PBE+D2 predicts that fluorite-type SiO2 (Fm-3m) has an energy relative to the Ima2 structure of 1158 meV/atom.

LDA gives ZnGeN2 (zinc germanium nitride) (P3m1, no. 156) (remark: doubtful: it includes the strain energy of another functional's geometry) an energy relative to the Ima2 structure of -348.5 meV/atom.

LDA gives Ba2In2O5 (barium indate) (I4/mmm, no. 139) (remark: doubtful: it includes the strain energy of another functional's geometry) an energy relative to the Ima2 structure of 161.5 meV/atom.